| crystal | space group | case | theory | remark | result |
|---|---|---|---|---|---|
| CuHf4Pt | P4/mmm, #123 | - | PBEsol | - | lowest optical-branch frequency at the BZ center (negative for an imaginary mode) 61.04 cm⁻¹; 300 K lattice-scattering resistivity in the basal plane 30.95 uOhm cm; c-axis resistivity due to electron-phonon scattering at room temperature 61.45 uOhm cm; total EPC strength λ 0.477; electronic mean free path ℓ at room temperature 6.207 nm |
| Sr2Pb4Te5S | C2/m | on the lattice of Sr2Sn4Te5S | r2SCAN | - | lowest optical-branch frequency at the BZ center (negative for an imaginary mode) 28.26 cm⁻¹ |
| La2Rh | R-3m, #166 | -2.4% equibiaxial strain in (0001), other strain components zero | PBEsol | doubtful: it relaxed to a cell whose proportions differ from the given one's by over 8% | lowest optical-branch frequency at the BZ center (negative for an imaginary mode) 73.53 cm⁻¹ |
| C2GePTi4 | P-6m2, #187 | - | PBEsol | - | lowest optical-branch frequency at the BZ center (negative for an imaginary mode) 112.2 cm⁻¹; 300 K lattice-scattering resistivity in the basal plane 15.29 uOhm cm; c-axis resistivity due to electron-phonon scattering at room temperature 25.07 uOhm cm; total EPC strength λ 0.197; electronic mean free path ℓ at room temperature 11.31 nm |
| rhombohedral Bi2Se3 | R-3m | -3% uniaxial strain along [0001] | PET-OMAD-S+D3(BJ) (machine-learned potential) | - | lowest optical-branch frequency at the BZ center (negative for an imaginary mode) 44.42 cm⁻¹ |
| CsSbSr | P4/nmm, #129 | - | PBEsol | - | lowest optical-branch frequency at the BZ center (negative for an imaginary mode) 32.49 cm⁻¹; mean clamped-ion dielectric constant 6.377; mean phonon thermal conductivity κph at a temperature of 300 K 0.812 W m⁻¹ K⁻¹; lattice thermal conductivity perpendicular to the c axis at room temperature 0.946 W m⁻¹ K⁻¹; lattice thermal conductivity in the c direction at room temperature 0.544 W m⁻¹ K⁻¹; average κL at room temperature (isotopically pure) 0.814 W m⁻¹ K⁻¹ |
| CuIn2PSe2 | I-4m2, #119 | pressurized to 4 GPa | PET-OMAD-S (machine-learned potential) | - | lowest optical-branch frequency at the BZ center (negative for an imaginary mode) 41.29 cm⁻¹ |
| MoS2Se2V | P3m1, #156 | - | BEEF-vdW | - | lowest optical-branch frequency at the BZ center (negative for an imaginary mode) 15.53 cm⁻¹ |
| InTi2W | P4/mmm, #123 | [110] axis strained by +3%, remaining dimensions unchanged | HSE06 | - | lowest optical-branch frequency at the BZ center (negative for an imaginary mode) 108.6 cm⁻¹ |
| MgCo | P4/mmm | - | LDA | - | lowest optical-branch frequency at the BZ center (negative for an imaginary mode) 238.7 cm⁻¹ |
| Al7Ti | Fm-3m, #225 | - | PBEsol | - | lowest optical-branch frequency at the BZ center (negative for an imaginary mode) 128.7 cm⁻¹; total EPC strength λ 0.609; electronic mean free path ℓ at room temperature 5.361 nm |
| TaTi2Ru3 | P4/mmm | - | r2SCAN | - | lowest optical-branch frequency at the BZ center (negative for an imaginary mode) 96.49 cm⁻¹ |
| Al2Mg6N | Fm-3m, #225 | - | r2SCAN | - | lowest optical-branch frequency at the BZ center (negative for an imaginary mode) 118.5 cm⁻¹ |
| CoTa3W2 | P4/mmm, #123 | - | r2SCAN | - | lowest optical-branch frequency at the BZ center (negative for an imaginary mode) 68.18 cm⁻¹ |
| Ga2PSb | R3m, #160 | +2.4% equibiaxial strain in (0001), other strain components zero | r2SCAN | - | lowest optical-branch frequency at the BZ center (negative for an imaginary mode) 43.32 cm⁻¹ |
| Li2Sr2PAs | P-6m2 | - | PET-OMat-S (machine-learned potential) | - | lowest optical-branch frequency at the BZ center (negative for an imaginary mode) 88.05 cm⁻¹ |